{"formula": "rutile SnO2", "sg": "P42/mnm", "case": "Ta on Sn's site next to a vacancy of Sn", "xc": "HSE06", "remark": "Ta_Sn–v_Sn(+2) can rearrange into a lower defect; the host may rearrange around Ta_Sn–v_Sn(+2); a lower state of Ta_Sn–v_Sn(+2) may be missing; Ta_Sn–v_Sn can rearrange into a lower defect", "total magnetization for charge state q = +2 [μ_B]": 1}